Compound  Symmetry  Method  Energy of mixing ΔE$_{mix}$ (reference states: BN and BAs, both in space group F-43m) [meV atom⁻¹]
B$_{4}$As$_{3}$N  P-43m  MACE-MPA-0+D3(BJ) (machine-learned potential)  415.8